compound  symmetry  system  method  result
CsCoAcF6  Imma  -  r2SCAN+U  d_NN(Co–F) 2.02 angstrom; d_NN(Ac–F) 2.45 angstrom; d_NN(Cs–F) 3.05 angstrom
Cs2PbZr3O8  R3m  -  DFT-r2SCAN  calculated E_g^dir 4.04 eV; calculated electronic band gap E_g with SOC included 3.80 eV
InGa  Pmmm  -  DFT-r2SCAN  plasma energy 10.85 eV; rms band velocity at the Fermi level 15.9 ×10⁵ m/s; ρλ 6.93 ×10⁻¹⁶ Ω m²; ħω_p,min 10.75 eV; Drude plasma energy (maximum over directions) 10.89 eV; figure of merit ρλ along the optimal transport axis 6.82 ×10⁻¹⁶ Ω m²
BaAu2GeSe3S  P1  -  r2SCAN+rVV10  first-order pressure coefficient of the electronic gap -161 meV/GPa; calculated volume deformation potential of the band gap a_V 5.27 eV; calculated rate of change of the minimum vertical gap with the natural logarithm of volume 5.27 eV; bulk modulus of elasticity 32.8 GPa
CoAlCl6  C2  -  r2SCAN+U+rVV10  convex hull distance ΔE_hull 39 meV/atom; mass per unit volume 2.94 g/cm³
MnIn4SnSe8  R3m  -  DFT-HSE06  calculated bandgap energy 0.00 eV
Sr2Pt2O7  Fd-3m  -  DFT-r2SCAN  net spin moment 0.18 μ_B/atom
Sr2Pd3AuSn4  P-4m2  119Sn Mössbauer effect  DFT-r2SCAN  average isomer shift relative to CaSnO3 or SnO2 1.87 mm/s
Ti5VAu2  P-4m2  -  DFT-r2SCAN  ρλ product along the least favorable axis 35.9 ×10⁻¹⁶ Ω m²
CaLa2Cu4Si4  Immm  -  DFT-r2SCAN  incompressibility 92 GPa
AgNiSe2  R-3m  -  DFT-r2SCAN  mean Bader basin volume V_Bader of Ag 18.6 Å³; mean Bader basin volume V_Bader of Ni 10.9 Å³; mean Bader basin volume V_Bader of Se 21.8 Å³
CoRh2  P4/nmm  -  DFT-r2SCAN  real part of the dielectric function at 633 nm -25; Im(ε) at 633 nm 30
Zn2P2Se6  C2/m  -  r2SCAN+rVV10  EFG tensor eigenvalue V_zz for Zn -0.92 ×10²¹ V/m²; asymmetry parameter of the electric field gradient at Zn 0.09; magnitude of e²qQ/h at the Zn site 2.72 MHz; Zn NQR frequency ν_NQR (highest line) 0.813 MHz; EFG tensor eigenvalue V_zz for P -0.28 ×10²¹ V/m²; asymmetry parameter of the electric field gradient at P 0.17
Ag6ReF12  R-3  -  DFT-r2SCAN  net spin moment 0.05 μ_B/atom
ZnInGaTe4  I-4  -  DFT-HSE06  calculated bandgap energy 1.84 eV
Sc2Zr3Fe2  C2/m  -  DFT-r2SCAN  DOS(E_F) 0.80 per eV per atom
FeScIn2O6  R3  -  DFT-HSE06  calculated E_g^dir 4.02 eV
Sc3Ni4Sn2  P-3m1  -  DFT-r2SCAN  incompressibility 118 GPa
Ba2NiIrIn4  Amm2  -  DFT-r2SCAN  calculated bandgap energy 0.00 eV
KNaCuF6  P312  -  DFT-r2SCAN  volume magnetization μ_0M 0.081 T
V6O7F5  P1  -  r2SCAN+U  CBM effective mass 3.00 m_0
Ni4RhAl5  P4/mmm  -  DFT-r2SCAN  EFG tensor eigenvalue V_zz for Rh 4.13 ×10²¹ V/m²; asymmetry parameter of the electric field gradient at Rh 0.00
Y6Ge3AsS2  C2/m  -  DFT-r2SCAN  real part of the dielectric function at 633 nm 2.9; Im(ε) at 633 nm 8.8
Ba9Sc2Si6O24  R-3  -  DFT-r2SCAN  calculated E_g^dir 5.12 eV